Calculated properties

Formula & System & Functional & Remark & DOS within ~0.4 eV of E_F [states/eV per atom] \\
\hline
γ-Zn₈Ag₅ & Al substitutional on Zn (12-fold site), on 1 of 16 sublattice sites & DFT (LDA) & doubtful: the k-mesh, or the interpolation on it, may be too coarse & 0.166 \\